{"formula": "monoclinic HfO2", "sg": "P21/c", "case": "W on Hf's site next to interstitial H, charge +1, spin 1, about C1 symmetry, nucleus: Hf with 7 O at 2.03 to 2.27 Å, 3.45 Å from the atom with the most spin", "xc": "r2SCAN on HSE06 geometries", "remark": "hardly checked against measurements for such a metal; the isotropic part lacks core polarization", "isotropic hyperfine coupling constant of ¹⁷⁷Hf [MHz]": 5.78, "axial part (A∥ − A_iso)/2 of the ¹⁷⁷Hf hyperfine tensor [MHz]": 0.24}
{"formula": "ordered Hf0.5Zr0.5O2", "sg": "Pc, monoclinic", "case": "Ta_{Hf} center, polar orthorhombic phase, Hf and Zr in alternate (001) planes, charge -2, spin 1/2, about C1 symmetry, nucleus: Hf with 7 O at 2.06 to 2.44 Å, 3.13 Å from the atom with the most spin", "xc": "PBEsol on HSE06 geometries", "remark": "hardly checked against measurements for such a metal; this charge is never the stable one; the isotropic part lacks core polarization", "isotropic hyperfine coupling constant of ¹⁷⁷Hf [MHz]": 28.8, "axial part (A∥ − A_iso)/2 of the ¹⁷⁷Hf hyperfine tensor [MHz]": 4.24}
{"formula": "hafnon (HfSiO4)", "case": "Si_{Hf}–La_{Hf} center, charge -2, spin 1/2, about C1 symmetry, nucleus: Hf with 8 O at 2.00 to 2.36 Å, 3.94 Å from the atom with the most spin", "xc": "DD-PBE0 on HSE06 geometries", "remark": "the isotropic part lacks core polarization", "isotropic hyperfine coupling constant of ¹⁷⁷Hf [MHz]": -1.55, "axial part (A∥ − A_iso)/2 of the ¹⁷⁷Hf hyperfine tensor [MHz]": -0.08}
{"formula": "m-ZrO2", "case": "Hf_{Zr}–Ga_{Zr} center, charge 0, spin 1/2, about C1 symmetry, nucleus: Hf with 7 O at 2.04 to 2.27 Å, part of the defect, 5.76 Å from the atom with the most spin", "xc": "r2SCAN on HSE06 geometries", "remark": "a lower, rearranged state exists; the isotropic part lacks core polarization", "isotropic hyperfine coupling constant of ¹⁷⁷Hf [MHz]": -0.15, "axial part (A∥ − A_iso)/2 of the ¹⁷⁷Hf hyperfine tensor [MHz]": 0.01}
{"formula": "wurtzite AlN", "sg": "P63mc", "case": "Ca on Al's site next to Hf on Al's site, charge -1, spin 1/2, about C1 symmetry, nucleus: Hf with 5 N at 2.01 to 2.89 Å, part of the defect and with the most spin", "xc": "r2SCAN on HSE06 geometries", "remark": "hardly checked against measurements for such a metal; the orbital term is left out, and may be large; the isotropic part lacks core polarization", "isotropic hyperfine coupling constant of ¹⁷⁷Hf [MHz]": 131, "axial part (A∥ − A_iso)/2 of the ¹⁷⁷Hf hyperfine tensor [MHz]": 20.2}
{"formula": "β-Ga2O3", "sg": "C2/m", "case": "Be on Ga's site next to Hf on Ga's site, charge +1, spin 1/2, on the Ga site with 4 O at a mean 1.84 Å and the Ga site with 6 O at a mean 2.00 Å, about C1 symmetry, nucleus: Hf with 6 O at 2.02 to 2.13 Å, part of the defect, 4.68 Å from the atom with the most spin", "xc": "DD-PBE0 on HSE06 geometries", "remark": "the isotropic part lacks core polarization", "isotropic hyperfine coupling constant of ¹⁷⁷Hf [MHz]": 0.04, "axial part (A∥ − A_iso)/2 of the ¹⁷⁷Hf hyperfine tensor [MHz]": 0.04}